Calculated properties

According to r²SCAN, monoclinic Cu3TcCl8 (space group C2, no. 5) has an E_form of -0.79 eV/atom. According to r²SCAN+rVV10, orthorhombic CsMgNpTe3 (space group Cmcm, no. 63) has an E_form of -1.32 eV/atom.